Calculated properties

| Compound | Space group | System | Method | Remark | Calculated E$_g$ [eV] | lab value |
|---|---|---|---|---|---|---|
| Nd$_3$GdAl$_4$O$_{12}$ | Pm | - | HSE06 | 4f levels left out | 5.59 | - |
| Hf4Ge7MoF32 | Pm | - | r2SCAN+rVV10 | - | 2.55 | - |
| K$_2$Zn$_{21}$Se$_{22}$ | Pm | - | r2SCAN+rVV10 | - | 0.75 | - |
| CsYMgSe$_3$ | Cmcm | - | HSE06 | - | 3.31 | - |
| Li$_6$O$_2$Te | Pnma | - | HSE06 | - | 4.55 | - |
| BaIn$_2$SiSe$_2$S$_4$ | P1 | - | HSE06+D3 | - | 3.02 | - |
| α-AlPO$_4$ | - | - | HSE06 | - | 7.83 | AlPO4 (phase not stated): optical gap = 8.1 eV |
| Cs$_2$Mg$_5$B$_4$N$_8$ | C2/c | - | r²SCAN | - | 3.05 | - |
| Ti$_{30}$WMo$_6$N$_{39}$ | C2/m | - | r²SCAN | - | 0.00 | - |
| Ag3Mg2AsO6 | P63/mcm | start: HSE06 | GW (G0W0@HSE06) | - | 2.69 | - |
| RuO$_4$ | C2/c | - | evGW0 | - | 5.31 | - |
| Fe7Cu4Si3 | Cmmm | - | r²SCAN | - | 0.00 | - |
| Nb$_6$Ni$_{16}$Si$_7$ G phase | - | - | r²SCAN | - | 0.00 | - |
| SrZnF$_4$ | I4$_1$/a | - | HSE06 | - | 7.61 | - |
| Pt$_2$AuAl | P4/mmm | - | r²SCAN | - | 0.00 | - |
| SrCaW$_2$O$_8$ | I$\bar{4}$ | - | HSE06 | - | 5.87 | - |
| Ba$_6$Sr$_4$V$_6$O$_{25}$ | P1 | - | HSE06 | - | 3.73 | - |
| K$_2$Sn$_2$S$_5$ | C2/c | - | HSE06 | - | 2.35 | band gap = 2.36 eV (monoclinic) |
| BaMg3Sb3 | P63/mmc | - | r²SCAN | - | 0.00 | - |
| W$_3$N$_4$ | I$\bar{4}$3d | - | HSE06 | - | 0.00 | - |
| YAgSn | F$\bar{4}$3m | - | r²SCAN | - | 0.00 | - |
| cubic BSb | - | - | HSE06 | - | 1.24 | - |
| BaCaSi | P4/nmm | - | HSE06 | - | 0.42 | - |
| NaLi$_2$TaSi$_4$O$_{12}$ | P2$_1$ | - | HSE06 | - | 6.51 | - |
| ZnInAlSnN$_4$ | P2$_1$ | - | G0W0 with spin-orbit coupling | - | 2.22 | - |
| V3Te3I | P3m1 | - | HSE06 | - | 0.96 | - |
| Na₅VWS₈ | P4̄, #81 | - | r²SCAN | - | 1.49 | - |
| TiGe$_2$O$_6$ | Pbcn | - | r²SCAN | - | 3.01 | - |
| Rb$_5$LaBi$_4$Te$_{10}$ | C2/m | - | HSE06 | - | 2.01 | - |
| MnHf$_3$Se$_7$ | R$\bar{3}$ | - | HSE06 | - | 1.57 | - |
| LiCd$_2$InTe$_4$ | I$\bar{4}$ | - | HSE06+D3 | - | 1.98 | - |
| ThNTe | P4/nmm | - | r²SCAN | - | 0.00 | - |